Calculated properties

HSE06-D3(BJ) on r²SCAN+rVV10 geometries predicts that 1H-MoS₂ monolayer (free-standing) with one upper-face S replaced by O, plus one N atom (final site for approach from above) has a total spin magnetic moment of 1 Bohr magnetons and a calculated band gap at Γ for a periodic sheet of 81 atoms of 1.48 eV.